Simulation summary

According to r2SCAN, a Ga atom (bonded to 4 O; 2.91 Å from the defect) at interstitial H (charge +1; as a hydroxyl; nearest metals Ga at 2.2 Å, Zn at 2.4 Å, Zn at 2.6 Å, Ga at 2.9 Å and In at 2.9 Å) in amorphous oxide with a metal composition of In:Ga:Zn = 2:1:3 (remark: not checked against measurements; a learned potential made the glass; without the cell's charged background, about 0.2 eV higher per unit of positive charge; with the core hole its sign may differ) has a Ga 1s binding energy shift in the initial-state approximation, relative to the Ga mean in the pristine film of -0.05 eV and a defect-induced initial-state shift in the Ga 1s binding energy of the same atom of 0.15 eV.